{"compound": "free-standing (-101) slab of monoclinic (P21/c) ZrO2 with 8 cation layers", "system": "each face losing 2 O per 35 Å² and gaining 2 F for every O lost", "method": "one-shot HSE06 on r2SCAN+rVV10 orbitals and geometries", "remark": "not checked against measurements", "surface energy per unit area (mean of both faces, relative to the crystal and free HF and H2O at 0 K) [J m-2]": -0.50, "energy above the monoclinic bulk (space group P21/c), with HF and H2O referenced to the free molecules at 0 K [meV per cation]": -137.4, "total-energy change per oxygen atom of the bare film replaced by 2 F, with uptake of HF and release of H2O (exothermic if negative) [eV]": -2.059, "ionisation energy change ΔIE from the bare film (bulk band-edge reference, two-face average) [eV]": 1.88}
{"compound": "unsupported (110) nanosheet comprising 8 cationic layers of orthorhombic Pca21-HfO2", "system": "polar axis ∥ c, double-sided H2O adsorption at 5 per 36 Å² per face", "method": "LDA on r2SCAN+rVV10 geometries", "remark": "the same calculation in r2SCAN+rVV10 missed its lab check", "surface energy per unit area (mean of both faces, relative to the crystal and free H2O at 0 K) [J m-2]": -1.61, "reaction energy per H2O taken up by the bare film (negative if exothermic) [eV]": -1.585}